r²SCAN gives RhCuRb2Cl6 in Fm-3m an energy above hull of 16 meV/atom, a cohesive energy of 3.26 eV/atom and a density of 3.93 g/cm³.